* CH<sub>3</sub>CH(CH<sub>3</sub>)O* on Si/Ti-terminated Ti<sub>5</sub>Si<sub>3</sub>(0001): rev-vdW-DF2 (remark: this method missed its lab check; the program warned about an electronic state) energy of formation from CH<sub>4</sub>(g), H<sub>2</sub>O(g) and H<sub>2</sub>(g) -0.72 eV